First-principles data

When amorphous In94Sn6 oxide is calculated with r2SCAN (remark: a learned potential made the glass), the ε(0) is 17.3.
When non-crystalline In2O3–Ga2O3–ZnO (49.1 mol% In2O3, 29.5 mol% Ga2O3, 21.4 mol% ZnO) is calculated with r2SCAN (remark: a learned potential made the glass), the ε(0) is 15.7.
We ran r2SCAN on amorphous Ti49Ta25Zr14Nb12 oxide (remark: a learned potential made the glass) and found that its ε(0) is 26.7.
When amorphous Si71Ba19P10 oxide is calculated with r2SCAN (remark: a learned potential made the glass), the ε(0) is 6.75.
We ran r2SCAN on non-crystalline (In2O3)0.235(ZnO)0.457(SiO2)0.309 (remark: a learned potential made the glass) and found that its ε(0) is 12.1.
When non-crystalline Y0.37Al0.36Hf0.27O1.293N0.228 is calculated with r2SCAN (remark: a learned potential made the glass), the ε(0) is 16.2.
We ran r2SCAN on amorphous Hf57Si34Al9 oxynitride with 23% N (remark: a learned potential made the glass) and found that its ε(0) is 14.5.
We ran r2SCAN on non-crystalline (In2O3)0.259(SnO2)0.519(Al2O3)0.222 (remark: a learned potential made the glass) and found that its ε(0) is 13.5.
When non-crystalline (GeO2)0.565(SiO2)0.305(La2O3)0.13 is calculated with r2SCAN (remark: a learned potential made the glass), the ε(0) is 9.75.
We ran r2SCAN on non-crystalline Al0.44Y0.23Hf0.19Si0.14O1.473N0.128 (remark: a learned potential made the glass) and found that its ε(0) is 12.2.
When non-crystalline Ge12Si8Te80 (at.%) is calculated with r2SCAN (remark: a learned potential made the glass), the ε(0) is 24.0.
We ran r2SCAN on amorphous Ge85Si10La5 oxide (remark: a learned potential made the glass) and found that its ε(0) is 6.54.
When amorphous Si89C6N5 at 2.272 g/cm³ is calculated with r2SCAN (remark: a learned potential made the glass), the ε(0) is 15.4.
We ran r2SCAN on non-crystalline Al0.58Hf0.25Sr0.11Zr0.06O0.751N0.566 (remark: a learned potential made the glass) and found that its ε(0) is 14.4.
When tantalum titanium aluminum oxide glass (Ta₀.₃₅Ti₀.₃₅Al₀.₃O₂.₀₂₅) is calculated with r2SCAN (remark: a learned potential made the glass), the ε(0) is 17.1.
We ran r2SCAN on non-crystalline (TiO2)0.52(BaO)0.25(ZrO2)0.15(HfO2)0.08 (remark: a learned potential made the glass) and found that its ε(0) is 20.2.
When amorphous Zr85La15 oxide is calculated with r2SCAN (remark: a learned potential made the glass), the ε(0) is 23.3.
We ran r2SCAN on non-crystalline Zr0.35Hf0.34Lu0.31O0.756N0.726 (remark: a learned potential made the glass) and found that its ε(0) is 23.9.
We ran r2SCAN on non-crystalline (TiO2)0.773(La2O3)0.227 (remark: a learned potential made the glass) and found that its ε(0) is 28.0.
When amorphous Al68B32 oxide is calculated with r2SCAN (remark: a learned potential made the glass), the ε(0) is 6.93.
When non-crystalline (La2O3)0.527(HfO2)0.397(ZrO2)0.076 is calculated with r2SCAN (remark: a learned potential made the glass), the ε(0) is 22.2.
We ran r2SCAN on non-crystalline Al0.37Si0.34Zr0.15B0.14O1.004N0.494 (remark: a learned potential made the glass) and found that its ε(0) is 8.79.
When non-crystalline (Ta2O5)0.328(Y2O3)0.272(HfO2)0.4 is calculated with r2SCAN (remark: a learned potential made the glass), the ε(0) is 18.5.
When non-crystalline (SnO2)0.503(Ga2O3)0.198(ZnO)0.299 is calculated with r2SCAN (remark: a learned potential made the glass), the ε(0) is 14.0.
When amorphous Sb36Se64 is calculated with r2SCAN (remark: a learned potential made the glass), the ε(0) is 22.3.
We ran r2SCAN on non-crystalline B46H29C15N10 (2.484 g/cc) (remark: a learned potential made the glass) and found that its ε(0) is 8.29.
We ran r2SCAN on non-crystalline (HfO2)0.44(ZrO2)0.11(TeO2)0.45 (remark: a learned potential made the glass) and found that its ε(0) is 17.5.
We ran r2SCAN on amorphous Zr35Te65 oxide (remark: a learned potential made the glass) and found that its ε(0) is 18.4.
When non-crystalline (ZrO2)0.627(Al2O3)0.133(TiO2)0.169(Sc2O3)0.072 is calculated with r2SCAN (remark: a learned potential made the glass), the ε(0) is 20.8.
When amorphous In60Mg22Zn11Sn7 oxide is calculated with r2SCAN (remark: a learned potential made the glass), the ε(0) is 14.4.
We ran r2SCAN on non-crystalline (Al2O3)0.68(Lu2O3)0.32 (remark: a learned potential made the glass) and found that its ε(0) is 11.0.
When non-crystalline (ZrO2)0.75(BaO)0.25 is calculated with r2SCAN (remark: a learned potential made the glass), the ε(0) is 20.8.